Formula, Case, Method, Remark, Formation energy with the Fermi level at midgap [eV], Most stable charge state with the Fermi level at midgap [e], Formation energy at the VBM for charge state +1 [eV], Formation energy at the VBM for charge state 0 [eV]
rhombohedral AlF₃, "interstitial Ar atom (Arᵢ), Δμ_i = 0 for all elements, relative to the elemental phases", HSE06, a lower state may be missing; not checked against measurements, 3.90, 0.00, 2.74, 3.90